Calculated properties

We ran DFT (r2SCAN) on tetragonal Cs2SrZnBi2 in P-4m2 and found that its hole mass (harmonic mean over directions) is 0.612 m_e.
When HfSi2GeO8 in Cmm2 is calculated with DFT (r2SCAN), the hole mass (harmonic mean over directions) is 1.743 m_e.
When hexagonal BiCuO2 in P63/mmc is calculated with DFT (LDA) (remark: doubtful: the gap is so narrow that the bands may be inverted), the hole mass (harmonic mean over directions) is 1.472 m_e.
We ran DFT (PBEsol) on monoclinic Li2CaThTe4 in P2/m and found that its hole mass (harmonic mean over directions) is 0.666 m_e, its shear modulus (Hill average) is 17.74 GPa, its Young's modulus (Hill average) is 45.14 GPa, its Poisson's ratio (Hill average) is 0.272 and its longitudinal speed of sound in a polycrystal is 3.147 km/s.
We ran AM05 on rhombohedral Lu2Y2GaN5 in R-3m (remark: doubtful: the gap is so narrow that the bands may be inverted) and found that its hole mass (harmonic mean over directions) is 0.460 m_e.
We ran r2SCAN+D3(BJ) on trigonal Na2TeI6 in P-31m (remark: doubtful) and found that its hole mass (harmonic mean over directions) is 2.059 m_e.
We ran DFT (PBEsol) on trigonal ScPbIO6 in P312 and found that its hole mass (harmonic mean over directions) is 0.640 m_e, its shear modulus (Hill average) is 37.30 GPa, its Young's modulus (Hill average) is 98.60 GPa, its elastic constant C11 is 187.6 GPa and its elastic constant C12 is 106.3 GPa.
When tetragonal BiSeO in I4/mmm is calculated with hybrid DFT (HSE06) (remark: doubtful), the hole mass (harmonic mean over directions) is 0.584 m_e.
We ran r2SCAN+D3(BJ)-ATM on Cs2BiOF5 in I4mm (remark: doubtful) and found that its hole mass (harmonic mean over directions) is 3.248 m_e.
When CsNaCdS2 in I-4m2 is calculated with DFT (PBEsol), the hole mass (harmonic mean over directions) is 0.681 m_e, the shear modulus (Hill average) is 12.58 GPa, the Young's modulus (Hill average) is 32.06 GPa, the elastic constant C11 is 54.45 GPa and the elastic constant C12 is 13.37 GPa.
We ran LAK on rhombohedral ScAuTe2 in R-3m and found that its hole mass (harmonic mean over directions) is 0.271 m_e.
We ran PBEsol+D3(BJ) on CsHBrI in Pm (remark: doubtful) and found that its hole mass (harmonic mean over directions) is 1.302 m_e.